compound & space group & system & theory & remark & result \\
\hline
BaSrSi & Pnma, no. 62 & - & DFT (r2SCAN) & - & formation energy from the elements -0.47 eV per atom \\
SrRuGe3 & I4mm, no. 107 & (100) slab, d_slab = 13.3 Å & HISS & - & calculated electronic band gap 0.00 eV \\
RbFeS2O8 & P-3, no. 147 & point defect Cl(O) (4-fold site), 1 of 24 replaced & DFT (r2SCAN) & not the ground state & substitution energy 2.17 eV \\
HfMoN2 & P-6m2 & - & DFT (PBEsol) & - & density of states within about 0.4 eV of the Fermi energy 0.445 states/eV per atom \\